Simulation summary

A La dopant on a Ba site in tetragonal BaCu2O2 (I41/amd) was studied in r²SCAN with HSE06 band edges (remark: further charges may be stable), where its ε(1+/0) − E_v equals 2.56 eV.

Within r²SCAN with HSE06 band edges, a Co dopant on a Ta site in monoclinic holmium orthotantalate (C2/c) (remark: 4f levels left out) is found to have an ε(2+/0) − E_v of 1.05 eV and an E_c − ε(2+/0) of 4.66 eV.

An O interstitial in natrotantite (Na2Ta4O11) was studied in r²SCAN with HSE06 band edges (remark: further charges may be stable), where its ε(3+/2+) − E_v equals 0.71 eV.

Interstitial H in orthorhombic ordered GeSe0.5S0.5 (Pmc21) was studied in DD-RSH-CAM, where its ε(1+/1-) − E_v equals 0.83 eV and its E_c − ε(1+/1-) equals 0.68 eV.

Within HSE06, a N dopant on a Ge site in rhombohedral Al6Ge5 (R-3c) (12c site (0, 0, 0.14)) (remark: further charges may be stable) is found to have an ε(1+/0) − E_v of 0.44 eV, an E_c − ε(1+/0) of 0.39 eV, an ε(0/1-) − E_v of 0.52 eV, an E_c − ε(0/1-) of 0.30 eV, an ε(1-/3-) − E_v of 0.63 eV and an E_c − ε(1-/3-) of 0.20 eV.

Within HSE06, C on As's site in LaAs2 (P21/c) (site 4e at 0.28 0.62 0.45) is found to have an ε(1+/0) − E_v of 0.15 eV, an E_c − ε(1+/0) of 0.25 eV, an ε(0/1-) − E_v of 0.25 eV and an E_c − ε(0/1-) of 0.15 eV.

Within r²SCAN with HSE06 band edges, Co on Mg's site in MgAl2TiO6 (R3) is found to have an ε(3+/2+) − E_v of 0.48 eV.

Interstitial B in Cd2B2O5 (P-1) was studied in r²SCAN with HSE06 band edges (remark: further charges may be stable), where its ε(3+/1+) − E_v equals 3.13 eV and its E_c − ε(3+/1+) equals 1.23 eV.

A vacancy on the N sublattice in monoclinic Y5ScN6 (C2/m) (on the 8j site with fractional coordinates 0.24, 0.34, 0.75) was studied in DD-RSH-CAM, where its ε(3+/2+) − E_v equals 0.35 eV and its E_c − ε(3+/2+) equals 0.72 eV.

Within r²SCAN with HSE06 band edges, a vacancy on the B sublattice in monoclinic Sr3B6O11F2 (P21) (Wyck. 2a, frac. coords. 0.1 0.86 0.94) is found to have an ε(0/2-) − E_v of 2.52 eV and an E_c − ε(0/2-) of 4.73 eV.

Within DD-RSH-CAM, interstitial Ti in TiSn2O4 (P42/mbc) is found to have an ε(4+/3+) − E_v of 1.15 eV and an E_c − ε(4+/3+) of 1.17 eV.

A vacancy on the Cu sublattice in rhombohedral Cu3VTe3S (R3m) was studied in HSE06, where its ε(0/1-) − E_v equals 0.06 eV and its E_c − ε(0/1-) equals 0.99 eV.

Within DD-RSH-CAM, a Cl dopant on an O site in monoclinic KC3O4N3 (C2/m) (on the 8j site with fractional coordinates 0.19, 0.25, 0.69) is found to have an ε(1+/0) − E_v of 0.87 eV, an E_c − ε(1+/0) of 1.76 eV, an ε(0/1-) − E_v of 2.60 eV and an E_c − ε(0/1-) of 0.03 eV.

A Gd dopant on a Cu site in tetragonal Cu6NbVTe8 (P-42m) (2g site at (0, 0, 0.25)) was studied in r²SCAN+rVV10 with HSE06 band edges (remark: further charges may be stable; 4f levels left out), where its ε(2+/1+) − E_v equals 0.11 eV.

Within r²SCAN with HSE06 band edges, a N dopant on an O site in monoclinic barium tungsten oxide (P21/c) (site multiplicity 4, Wyckoff letter e, coordinates 0.22 0.73 0.55) is found to have an ε(1+/1-) − E_v of 2.16 eV and an E_c − ε(1+/1-) of 2.97 eV.

A Bi antisite on the Mo site in monoclinic Cs5BiMo4O16 (C2/c) (Wyck. 8f, x/a = 0.21, y/b = 0.31, z/c = 0.64) was studied in r²SCAN with HSE06 band edges, where its ε(3+/2+) − E_v equals 0.99 eV.

A F antisite on the As site in tetragonal SrZnAsF (P4/nmm) was studied in r²SCAN with HSE06 band edges (remark: further charges may be stable), where its ε(2+/0) − E_v equals 0.20 eV.

A vacancy on the Y sublattice in double perovskite Ba2YSbO6 (Fm-3m) was studied in r²SCAN with HSE06 band edges, where its ε(3+/2+) − E_v equals 0.34 eV, its ε(2+/1+) − E_v equals 0.88 eV, its ε(1+/0) − E_v equals 1.11 eV and its E_c − ε(1+/0) equals 4.61 eV.

A F dopant on a S site in orthorhombic CuAuIn2S4 (Fmm2) (Wyckoff position 8d at (0.22, 0, 0.86)) was studied in HSE06 (remark: further charges may be stable), where its ε(1+/1-) − E_v equals 1.68 eV and its E_c − ε(1+/1-) equals 0.07 eV.

An As dopant on a S site in orthorhombic ferrous disulfide was studied in DD-RSH-CAM, where its ε(0/1-) − E_v equals 1.47 eV and its E_c − ε(0/1-) equals 0.71 eV.

Within HSE06, Y on Au's site in Y3Au3Bi4 (I-43d) is found to have an ε(2+/1+) − E_v of 0.33 eV, an E_c − ε(2+/1+) of 0.42 eV, an ε(1+/0) − E_v of 0.56 eV and an E_c − ε(1+/0) of 0.18 eV.

A Mg dopant on a Cu site in orthorhombic NaCuTiS3 (Pnma) was studied in HSE06 (remark: further charges may be stable), where its ε(1+/0) − E_v equals 0.57 eV and its E_c − ε(1+/0) equals 0.39 eV.

A Cu antisite on the Ti site in monoclinic Cu2TiSe3 (C2/m) was studied in HSE06 (remark: further charges may be stable), where its ε(1-/2-) − E_v equals 0.37 eV and its E_c − ε(1-/2-) equals 0.47 eV.

Within HSE06, a vacancy on the B sublattice in tetragonal Cu2InBSe4 (I-4) is found to have an ε(1-/2-) − E_v of 0.82 eV, an E_c − ε(1-/2-) of 0.89 eV, an ε(2-/3-) − E_v of 1.19 eV and an E_c − ε(2-/3-) of 0.52 eV.

Within HSE06, F on Te's site in Cu2CdSnTe2S2 (Fmm2) is found to have an ε(1+/1-) − E_v of 0.35 eV and an E_c − ε(1+/1-) of 0.21 eV.

A Dy antisite on the Nb site in tetragonal dysprosium orthoniobate was studied in r²SCAN with HSE06 band edges (remark: 4f levels left out), where its ε(4+/3+) − E_v equals 0.18 eV.

Within HSE06, Zn vacancy in defect chalcopyrite ZnGa2S4 (I-4) is found to have an ε(2+/0) − E_v of 0.61 eV, an E_c − ε(2+/0) of 2.93 eV, an ε(0/2-) − E_v of 1.23 eV and an E_c − ε(0/2-) of 2.31 eV.

Within HSE06, S vacancy in vysotskite (PdS) (P42/m) (remark: further charges may be stable) is found to have an ε(2+/1+) − E_v of 0.39 eV, an E_c − ε(2+/1+) of 0.46 eV, an ε(1+/0) − E_v of 0.62 eV and an E_c − ε(1+/0) of 0.24 eV.

A Ru dopant on an Al site in amorphous AlN (site-averaged) was studied in HSE06 (remark: this method failed its lab check in oxides; a learned potential made the glass), where its ε(2+/1+) − E_v equals 0.36 eV, its E_c − ε(2+/1+) equals 3.16 eV, its ε(1+/0) − E_v equals 1.47 eV, its E_c − ε(1+/0) equals 2.05 eV, its ε(0/1-) − E_v equals 2.38 eV and its E_c − ε(0/1-) equals 1.14 eV.

A vacancy on the Te sublattice in 2H-tungsten(IV) telluride was studied in HSE06, where its ε(0/1-) − E_v equals 1.02 eV and its E_c − ε(0/1-) equals 0.23 eV.

Within HSE06, a Ga interstitial in chalcopyrite silver gallium disulfide (I-42d) is found to have an ε(3+/1+) − E_v of 0.92 eV and an E_c − ε(3+/1+) of 1.36 eV.

A Ga interstitial in tetragonal Zn2GaPN4 (I-4) was studied in r²SCAN with HSE06 band edges, where its ε(3+/2+) − E_v equals 2.30 eV, its E_c − ε(3+/2+) equals 1.58 eV, its ε(2+/1+) − E_v equals 2.48 eV, its E_c − ε(2+/1+) equals 1.40 eV, its ε(1+/1-) − E_v equals 3.27 eV and its E_c − ε(1+/1-) equals 0.61 eV.